{"compound": "diamond(100)-(2×1), with one H on each dimer atom, after adsorbing 4.0 HCl per nm²", "system": "removal of one surface atom as CH2(g), 1.01 nm² cell", "method": "HSE06//r²SCAN+rVV10", "remark": "not checked against measurements; a rebuilt layer, which a real surface needn't reach; an upper bound", "minimum removal energy over the sites sampled, any ligands coming from the surface [eV]": 6.23}